DFT results

Mg2Si2As3P [C2]; DFT-PBEsol; average distance from P to its 2 nearest neighbors: 2.257 Å; average distance from As to its 2 nearest neighbors: 2.353 Å